Computed values

We ran MACE-MPA-0 (machine-learned potential) on CaCu2P2 in P4/nmm (remark: without LO-TO splitting) and found that its top optical phonon is 308 cm-1. We ran HSE06+D3(BJ) on a freestanding sheet of tetragonal Au2BrI in P4_2cm (layer count 2) and found that its computed band gap is 2.18 eV. We ran GGA-PBEsol on tetragonal NpOs2Si2(100) in I4/mmm (6.2 Å slab) and found that its net moment is 0.78 μB/atom. When a neutral Se antisite on the Mo site (SeMo) (next to 6 S) in trigonal Mo3SnS5Se3 in P3m1 (36-atom supercell, elemental reference states) is calculated with r2SCAN+rVV10, the defect formation energy is 5.11 eV. We ran HSE on a neutral Si vacancy in CoAl6Si2 in P31m (27-atom cell) and found that its density of states within about 0.4 eV of the Fermi level is 0.258 states/eV per atom. We ran r²SCAN on tetragonal Sr2Cu2ZnO2Se2(100) in I4/mmm (8.1 Å slab) and found that its ionization energy is 3.88 eV. We ran GGA-PBEsol on orthorhombic Ag2In3Bi in Fmm2 and found that its energy of formation is -0.02 eV/atom. When a neutral Br-on-N antisite in Li5NBr2 in Immm (40-atom cell) is calculated with r2SCAN+D3(BJ)-ATM, the computed widest gap near the Fermi level is 2.618 eV and the computed gap between filled and empty levels is 0.000 eV. When Al substituting for B (AlB) in hexagonal IrB in P6_3/mmc (substituted fraction x = 1/16) is calculated with r²SCAN, the lattice constant a is 3.508 Å, the lattice constant c is 4.044 Å, the mean distance from the doped site to its 2 nearest neighbours is 2.175 Å and the change in volume per atom is 2.743 %. When Se substituting for I (SeI) (5-fold site) in tetragonal Cs3LaI6 in P4_2/m (substituted fraction x = 1/24) is calculated with HISS, the computed gap between filled and empty levels is 2.370 eV, the net spin moment of the cell is 1 μB and the largest spin moment on one atom is 0.719 μB. We ran EAM (force field) on Pd5Au7 in C2/m and found that its bulk modulus is 174 GPa. We ran r²SCAN on W substituting for Hf (WHf) in tetragonal ScHf2Pt9 in P4/mmm (substituted fraction x = 1/8) and found that its density of states within about 0.4 eV of the Fermi level is 0.295 states/eV per atom.